Simulation summary

At the r2SCAN level, InAl3P2As2 in R3m shows a lattice constant a of 4.020 Å and a lattice constant c of 39.37 Å. At the PBEsol level, an Al_Co center (next to 6 Co, 2 Ni and 4 Ru) in RuCo2Ni in Pmm2 (1 out of 16) shows a lattice constant a of 2.516 Å, a lattice constant b of 4.069 Å, a lattice constant c of 4.410 Å, a mean distance from the doped site to its 12 nearest neighbours of 2.549 Å and a change in volume per atom of 0.791 %.